Computed values

Crystal  Space group  Method  Remark  Enthalpy of formation [eV/atom]  measured
trigonal Co<sub>3</sub>AgCu<sub>4</sub>In<sub>4</sub>  P3m1  r2SCAN  doubtful: it includes the strain energy of another functional's geometry  0.19  -
NiTiO3  R3  r2SCAN  -  -2.46  NiTiO3 (R-3): formation enthalpy -287.35 kcal/mol (298 K)
trigonal CoNi<sub>3</sub>Mn<sub>2</sub>  P3m1  MACE-MPA-0 (machine-learned potential)  -  0.01  -
rhombohedral Sc<sub>2</sub>SbPO<sub>6</sub>  R3m  r2SCAN  -  -2.69  -
tetragonal CaPt<sub>2</sub>AlSi  P4/nmm  r2SCAN  -  -1.09  -
orthorhombic FeSeO<sub>4</sub>  Cmcm  HSE06  not the ground state; doubtful: it relaxed to a cell whose proportions differ from the given one's by over 8%  -0.90  -
BaLi4Sb2  R-3m  PBEsol  -  -0.80  -
La2RhPdB2N2  P-4m2  PET-OMat-S (machine-learned potential)  -  -1.10  -